DFT results

C₂H₄ adsorbate on the (101) surface of α-cristobalite SiO₂ bearing 2.4 Me3SiO– and 2.4 OH groups per nm², coverage 0.61 per nm², intact by r²SCAN+rVV10 (remark: not checked against measurements; one of several forms of this termination) → adsorption energy (negative if bound) -0.33 eV